With r2SCAN meta-GGA, we obtain for V₄Ba₃O₁₃ in C2/c a calculated density of 4.05 g/cm³, a decomposition energy ΔEd (compound minus competing phases) of 2 meV/atom and a cohesive energy of 6.04 eV atom⁻¹.
Calculations on MoTi₄N₄ in I4/m with r2SCAN meta-GGA yield a calculated density of 6.10 g/cm³, a decomposition energy ΔEd (compound minus competing phases) of 98 meV/atom, a cohesive energy of 6.46 eV atom⁻¹ and an electronic DOS g(EF) of 0.29 per eV per atom.